Calculated properties

| formula | symmetry | theory | remark | net spin moment [μB per atom] | observed |
|---|---|---|---|---|---|
| platinum titanium oxide PtTiO4 | Cmmm | HSE | - | 0.00 | - |
| potassium silver oxide KAgO | I4/mmm | r²SCAN+U | - | 0.00 | - |
| zinc tantalum vanadium oxide Zn24TaV15O64 | Cm | r²SCAN | - | 0.00 | - |
| BaCo3(P2O7)2 | P21/c | r²SCAN+U | - | 0.00 | - |
| gallium sulfide Ga4S3 | Pnnm | r²SCAN+rVV10 | - | 0.00 | - |
| zinc tantalum nitride Zn2TaN3 | Cmc21 | r²SCAN+rVV10 | - | 0.00 | - |
| RuAl2 | I4/mmm | r²SCAN | - | 0.00 | - |
| L12 MnNi3 | Pm-3m | r²SCAN | - | 1.39 | saturation moment per atom 1.1 μB (Cu3Au(L1_2) type, ordered, extrapolated to 0 K, highest reported value) |
| MoSi2-type Ti2Pd | I4/mmm | r²SCAN | - | 0.00 | - |
| samarium indium sulfide SmInS3 | Pmc21 | HSE | 4f moments left out | 0.00 | - |
| Mg7Cd8GeSe8S8 | Cm | HSEsol | - | 0.00 | - |
| ScSbTe3 | Pnma | r²SCAN+rVV10 | - | 0.00 | - |
| molybdenum ruthenium boride Mo2RuB2 | P4/mnc | r²SCAN | - | 0.00 | - |
| Sc-Ni-Zn compound ScNi3Zn9 | C2/m | r²SCAN | - | 0.00 | - |
| magnesium cobalt oxide Mg2Co3O8 | R-3m | r²SCAN | the magnetic order is undecided | 0.23 | - |
| calcium zirconium nitride Ca4ZrN4 | P-1 | HSE | - | 0.00 | - |
| LiGe3P3 | Pmc21 | r²SCAN | - | 0.00 | - |
| rubidium nickel antimonide RbNi5Sb3 | Cmcm | r²SCAN | - | 0.00 | - |
| Hg-Cd compound Hg3Cd11 | Immm | r²SCAN | - | 0.00 | - |
| calcium platinum indium arsenide Ca2Pt7InAs3 | I-4m2 | r²SCAN | - | 0.00 | - |
| Zr-Ru-Ga compound Zr3Ru4Ga | P4/mmm | r²SCAN | - | 0.00 | - |
| sodium scandium telluride Na2Sc3Te6 | C2/m | r²SCAN | - | 0.00 | - |
| HfSn2Se4 | R-3m | r²SCAN+rVV10 | - | 0.00 | - |
| La-Pd-Cd compound La2Pd3Cd | Pmc21 | r²SCAN | - | 0.00 | - |
| Fe-Co compound FeCo8 | I4/mmm | r²SCAN | - | 1.94 | - |
| sodium palladium arsenide NaPd6As4 | P-6m2 | r²SCAN | - | 0.00 | - |
| KSrTbWO6 | F-43m | r²SCAN | 4f moments left out | 0.00 | - |
| yttrium molybdenum silicide Y2Mo3Si4 | P21/c | DFT-LDA | - | 0.00 | - |
| Mn-Fe-Al compound Mn4FeAl5 | P4/mmm | r²SCAN | - | 0.00 | - |
| Ca-Cu-Zn compound Ca2Cu2Zn15 | R-3m | GGA-PBEsol | - | 0.00 | - |
| AgCuHgSnSe4 | I-4 | r²SCAN | - | 0.00 | - |
| V-Ni-Pt compound VNi4Pt4 | I4/mmm | r²SCAN | - | 0.28 | - |